hexagonal In3PtIr2Mg3 (P-62m, hexagonal) was studied in r2SCAN, where its width of the photon-energy range with hyperbolic dispersion equals 0.00 eV and its mean interband ε″ (800–2500 nm) equals 43. tetragonal Nb7Ti (I4/mmm, tetragonal) was studied in r2SCAN, where its width of the photon-energy range with hyperbolic dispersion equals 0.00 eV and its mean interband ε″ (800–2500 nm) equals 30. orthorhombic CuSb2 (Pnnm, orthorhombic) was studied in r2SCAN, where its width of the photon-energy range with hyperbolic dispersion equals 0.00 eV and its mean interband ε″ (800–2500 nm) equals 47. Within r2SCAN, trigonal Bi2AuRh (P-3m1, trigonal) is found to have a width of the photon-energy range with hyperbolic dispersion of 0.00 eV and a mean interband ε″ (800–2500 nm) of 36.